Calculated properties

| Crystal | System | Functional | Remark | Defect level (0/-1) above EV of silicon [eV] |
|---|---|---|---|---|
| O dangling bond (backed by one Si) near the interface of SiO2 on Si(001) under 1.5% biaxial tension | distance from interface 1 into the amorphous SiO2: 5.4 Å | TASK | one site in one model; one charge is only metastable; the same calculation in HSE06 missed its lab check | -0.68 |